DFT results

## ZrScInAl (space group I4/mmm)
WC results
remark: doubtful: it includes the strain energy of another functional's geometry
energy of mixing from Zr2InAl and Sc2InAl in the P4/mmm structure: 19.34 meV/atom